Computed values

formula	case	functional	remark	result
α-cristobalite SiO$_2$(101) terminated by 4.9 non-geminal single silanol groups per nm²	reaction O-SiH2I* + H2O → O-SiH2(OH)* + HI (co-reactant's ligand exchange; following O-H* + SiH2I2 → O-SiH2I* + HI; the grafted Si is bonded to one O of the surface), 1.63 nm² cell	rev-vdW-DF2//r²SCAN+rVV10	r2SCAN+rVV10 missed its lab check on barriers; the saddle covers only part of the step	activation energy from the adsorbed state 0.60 eV; transition state energy with respect to the isolated reactants -0.09 eV; barrier for the back reaction out of an intermediate 0.74 eV
H-covered Si(110) surface, apart from the reacting sites	reaction Si2H5* → SiH* + SiH4(g) (elimination from an adsorbed fragment; the group's SiH3 leaves with one of its own H atoms) at two bonded surface atoms (Si-Si2H5 and Si-H), 1.25 nm² cell	rev-vdW-DF2//r²SCAN+rVV10	not checked against measurements; no saddle was found	activation barrier 1.92 eV